{"compound": "Mg6Pd2AlGa", "space_group": "Pmm2", "system": "+0.5% strain applied along the [010] axis", "method": "SevenNet-0 (machine-learned potential)", "remark": "doubtful: it relaxed to a cell whose proportions differ from the given one's by over 8%", "energy relative to the unstrained cell [meV/atom]": 0.063, "uniaxial stress, positive in tension [GPa]": 0.209}
{"compound": "HfZrO4", "space_group": "I41/a", "system": "+1% biaxial strain in the (001) plane", "method": "PBEsol", "energy relative to the unstrained cell [meV/atom]": 3.684, "mean in-plane stress, positive in tension [GPa]": 5.723}
{"compound": "V5Pd", "space_group": "C2/m", "system": "under biaxial strain of -0.75% in the (001) plane", "method": "PET-OMAD-S (machine-learned potential)", "energy relative to the unstrained cell [meV/atom]": 1.033, "mean in-plane stress, positive in tension [GPa]": -1.747}
{"compound": "UFe3B2", "space_group": "P6/mmm", "system": "under biaxial strain of +1.5% in the (0001) plane", "method": "CHGNet 0.3.0 (machine-learned potential)", "energy relative to the unstrained cell [meV/atom]": 3.116, "mean in-plane stress, positive in tension [GPa]": 2.837}
{"compound": "RbKBrI", "space_group": "P4/mmm", "system": "under biaxial strain of -1.6% in the (110) plane", "method": "LDA", "energy relative to the unstrained cell [meV/atom]": 3.017, "mean in-plane stress, positive in tension [GPa]": -0.809}
{"compound": "LiIO3", "space_group": "P63", "system": "-1% uniaxial strain along [0001]", "method": "PBEsol", "energy relative to the unstrained cell [meV/atom]": 0.366, "uniaxial stress, positive in tension [GPa]": -0.570}
{"compound": "LaSn2BiO6", "space_group": "R-3", "system": "+1.5% strain applied along the [11-20] axis", "method": "r2SCAN", "energy relative to the unstrained cell [meV/atom]": 0.567, "uniaxial stress, positive in tension [GPa]": 0.845}
{"compound": "Ti3TaAl2N2", "space_group": "P-3m1", "system": "-0.5% uniaxial strain along [11-20]", "method": "PET-MAD-S 1.6 (machine-learned potential)", "energy relative to the unstrained cell [meV/atom]": 0.288, "uniaxial stress, positive in tension [GPa]": -1.319}
{"compound": "As2SSe2", "space_group": "R-3m", "system": "+1.2% strain applied along the [11-20] axis", "method": "PET-OMat-S+D3(BJ) (machine-learned potential)", "energy relative to the unstrained cell [meV/atom]": 0.783, "uniaxial stress, positive in tension [GPa]": 0.972}
{"compound": "InGa4P3Sb2", "space_group": "Imm2", "system": "-0.8% strain applied along the [001] axis", "method": "N12", "energy relative to the unstrained cell [meV/atom]": 0.400, "uniaxial stress, positive in tension [GPa]": -0.591}
{"compound": "Mg2GeSiO6", "space_group": "Cc", "system": "-2.4% uniaxial strain along [001]", "method": "MACE-MPA-0 (machine-learned potential)", "energy relative to the unstrained cell [meV/atom]": 3.762, "uniaxial stress, positive in tension [GPa]": -4.594}
{"compound": "Au3In", "space_group": "Pmmn", "system": "+2.25% biaxial strain in the (001) plane, other dimensions held", "method": "PBEsol", "remark": "doubtful", "energy relative to the unstrained cell [meV/atom]": 16.29}
{"compound": "W3MoCu2Al10", "space_group": "P4/mmm", "system": "under biaxial strain of +1% in the (001) plane", "method": "PBEsol", "energy relative to the unstrained cell [meV/atom]": 3.267, "mean in-plane stress, positive in tension [GPa]": 3.644}
{"compound": "LiVSe2", "space_group": "R3m", "system": "+1.5% biaxial strain in the (0001) plane, other dimensions held", "method": "PET-OMAD-S (machine-learned potential)", "energy relative to the unstrained cell [meV/atom]": 4.044, "mean in-plane stress, positive in tension [GPa]": 2.590}
{"compound": "Nb3MoN4", "space_group": "P-6m2", "system": "under biaxial strain of +1% in the (0001) plane", "method": "CHGNet 0.3.0 (machine-learned potential)", "energy relative to the unstrained cell [meV/atom]": 1.386, "mean in-plane stress, positive in tension [GPa]": 2.179}
{"compound": "Sn3GeSi8", "space_group": "Cm", "system": "-2.25% strain applied along the [001] axis", "method": "GFN1-xTB (tight binding)", "energy relative to the unstrained cell [meV/atom]": 2.517, "uniaxial stress, positive in tension [GPa]": -1.470}
{"compound": "ordered Ga0.6Al0.4As", "space_group": "I-4m2", "system": "under biaxial strain of -1% in the (001) plane", "method": "PET-MAD-S 1.6 (machine-learned potential)", "energy relative to the unstrained cell [meV/atom]": 1.529, "mean in-plane stress, positive in tension [GPa]": -1.082}
{"compound": "pyrite-type PtN2", "system": "(001) biaxial strain, ε_∥ = +1.6%, ε_⊥ = 0", "method": "PBEsol", "energy relative to the unstrained cell [meV/atom]": 11.64, "mean in-plane stress, positive in tension [GPa]": 12.82}
{"compound": "CuAgB2Se4", "space_group": "I-4", "system": "under biaxial strain of +1% in the (001) plane", "method": "BEEF-vdW", "energy relative to the unstrained cell [meV/atom]": 0.989, "mean in-plane stress, positive in tension [GPa]": 0.844}
{"compound": "Rb4SiO4", "space_group": "P-1", "system": "-1% strain applied along the [100] axis", "method": "r2SCAN", "energy relative to the unstrained cell [meV/atom]": 0.302, "uniaxial stress, positive in tension [GPa]": -0.448}
{"compound": "Zr2V2B3", "space_group": "C2/m", "system": "(010) biaxial strain, ε_∥ = +2%, ε_⊥ = 0", "method": "MACE-MPA-0 (machine-learned potential)", "energy relative to the unstrained cell [meV/atom]": 9.988, "mean in-plane stress, positive in tension [GPa]": 5.608}
{"compound": "HfNbTaTiC4", "space_group": "P-1", "system": "under biaxial strain of -0.8% in the (100) plane", "method": "PET-MAD-S 1.6 (machine-learned potential)", "energy relative to the unstrained cell [meV/atom]": 2.170, "mean in-plane stress, positive in tension [GPa]": -3.898}
{"compound": "Cr3C2", "space_group": "Cmcm", "system": "+2.4% uniaxial strain along [010]", "method": "MACE-MPA-0 (machine-learned potential)", "energy relative to the unstrained cell [meV/atom]": 4.387, "uniaxial stress, positive in tension [GPa]": 6.787}
{"compound": "B5AlP5As", "space_group": "P3m1", "system": "-3% uniaxial strain along [11-20]", "method": "PET-OMat-S (machine-learned potential)", "energy relative to the unstrained cell [meV/atom]": 10.23, "uniaxial stress, positive in tension [GPa]": -8.246}